{"formula": "amorphous SiOCN network in which 11% of the atoms are hydrogen (simulation cell Si40O40N18C10H14)", "case": "reaction Si-C + CH3OH → Si-OCH3 + H-C of one molecule with one Si-C bond, at a typical Si–C linkage of 1.84 Å, target Si bonded to 1 O and 3 C, leaving C to 2 H and 2 Si, with Si–C–X angles of 105°, 109° and 114°", "xc": "r2SCAN on r2SCAN+rVV10 geometries", "remark": "the same calculation in r2SCAN+rVV10 missed its lab check on reaction energies; the glass is a bond-switching model", "overall reaction energy from the free gas molecule and guest-free glass to the product (negative if downhill) [eV]": 1.01}
{"formula": "AlN", "sg": "P63mc", "case": "ordered alloy with O substituting for 1 of 8 N atoms, wurtzite structure, neutral Al8N7O cell (P1 symmetry), tensile loading along [0001] with all other stress components relaxed to zero", "xc": "DFT (r2SCAN)", "remark": "the cell distorts with no load, and only one orientation of that was followed; a metastable form, as the cell has a lower one with no load", "true stress σ at a tensile strain of 13.3% [GPa]": 36.3, "true stress σ at a tensile strain of 13.6% [GPa]": 36.4}
{"formula": "adsorbate-free Ti (0001) facet", "case": "C atom (in C5H7O; bonded to 3 H and C; one of 2 alike) of reacted acetylacetone (enol) (split into C5H7O (on Ti), O (on Ti) and H (on Ti)), adsorbate coverage of 0.84 per nm²", "xc": "r2SCAN on r2SCAN+rVV10 geometries", "remark": "other products may be lower", "ground-state QTAIM charge of C [e]": -0.04, "QTAIM charge of C in the presence of the core hole, including the hole's charge [e]": -1.15, "screening electrons gained by the adsorbate with the core hole (Bader count, which overstates charge transfer)": 0.57, "range of initial-state C 1s core-level shifts among like atoms (max − min) [eV]": 0.33}
{"formula": "monoclinic ZrO2", "case": "Ga–Ga defect pair (Ga_{Zr}–Ga_{Zr}), charge 0, atom: Ga with 6 O at 1.88 to 2.40 Å, part of the defect", "xc": "DFT (r2SCAN)", "Ga Bader charge q (ground state) [e]": 1.97}
{"formula": "[Ge(C2H3O2)2(OH)3]⁻ anion in water", "case": "trigonal bipyramidal, singlet, ligand bound by 2 carboxyl O; ligand, in any protonation state: acetate", "xc": "ωB97M-V/SMD//B3LYP-D4 with no outer waters", "Ge charge in Knizia's intrinsic atomic orbital scheme [e]": 1.71, "mean intrinsic atomic orbital charge per acetate ligand [e]": -0.61, "average intrinsic atomic orbital (IAO) charge per OH ligand [e]": -0.50, "most positive IAO partial charge among the hydrogen atoms [e]": 0.406}
{"formula": "the reaction CHCHCCHCHCHO* → CHCHCCHCHCO* + H* on Rh(100)", "xc": "optB88-vdW//rev-vdW-DF2", "remark": "the same calculation in rev-vdW-DF2 missed its lab check", "activation energy from the adsorbed reactant [eV]": 0.24}
{"formula": "amorphous In-Ga-Zn oxide (In:Ga:Zn = 2:1:3)", "case": "H on metal at an O vacancy holding two H (charge 0)", "xc": "HSE06 on r2SCAN geometries", "remark": "such values missed their lab check, which had only other elements; a learned potential made the glass", "mean abs(C_Q) for ²H over 14 sites [MHz]": 0.060, "min abs(C_Q) for ²H over 14 sites [MHz]": 0.034, "unsigned quadrupolar coupling C_Q of the ²H nucleus, greatest value among 14 sites [MHz]": 0.091, "standard deviation (1σ) of the magnitude of the ²H quadrupolar coupling constant C_Q over 14 sites [MHz]": 0.016, "²H NQCC magnitude abs(C_Q), averaged over the 4 sites where it is bonded to 2 In [MHz]": 0.048, "²H NQCC magnitude abs(C_Q), averaged over the 3 sites where it is bonded to 1 In and 1 Zn [MHz]": 0.055}
{"formula": "amorphous ternary oxide containing gallium and zinc in a mole ratio of 5 to 1", "case": "Zn atom (bonded to 5 O; 3.99 Å from the defect) at an O vacancy (charge +2; the missing O was bonded to 4 Ga; nearest metals Ga at 2.0 Å, Ga at 2.1 Å, Ga at 2.3 Å, Ga at 2.4 Å and Ga at 3.6 Å)", "xc": "LAK on r2SCAN geometries", "remark": "such values missed their lab check; a learned potential made the glass", "⁶⁷Zn quadrupolar coupling constant C_Q [MHz]": 29.9}